- Ag2CdSnTeSe3 (space group Cm, #8), temperature: 300, doping: 20: a constant relaxation time in r2SCAN with spin-orbit coupling Seebeck coefficient with 10²⁰ holes per cm³ at 300 K from the bands alone 111 μV/K